Simulation summary

Q: What does RPBE ΔSCF on r2SCAN+rVV10 geometries give for a surface Ni atom (bonded to 4 Si, and to Cl of the adsorbate; 0.2 Å above the adsorbate-free surface's top heavy atom; one of 2 alike) beside reacted MoOCl4 (split into Cl3MoO (on Ni and Si) and Cl (on Si)) on bare NiSi(010), in the setting Pnma, whose b is the shortest axis (coverage 0.89 per nm²) (remark: its lab check passed, but had no case like this; the thin slab distorts; the surface is metastable, as it has a lower form; other products may be lower)?
A: The core-level Ni 2p3/2 binding-energy shift (relative to the substrate's own line) is -0.88 eV.